Simulation summary

We ran r2SCAN+U on double perovskite Ba2NiMoO6 (Fm-3m) and found that its bulk over shear modulus is 1.87, its longitudinal sound speed is 6.08 km/s, its transverse sound speed is 3.40 km/s, its mean sound speed is 3.78 km/s, its Debye temperature is 477 K and its minimum lattice thermal conductivity is 1.3 W/(m K).
We ran r²SCAN on SrCa2LaIn4 (No. 166) (remark: metallic, and in good metals electrons carry most of the heat) and found that its bulk over shear modulus is 1.91, its longitudinal sound speed is 3.57 km/s, its transverse sound speed is 1.98 km/s, its mean sound speed is 2.21 km/s, its Debye temperature is 211 K and its minimum lattice thermal conductivity is 0.43 W/(m K).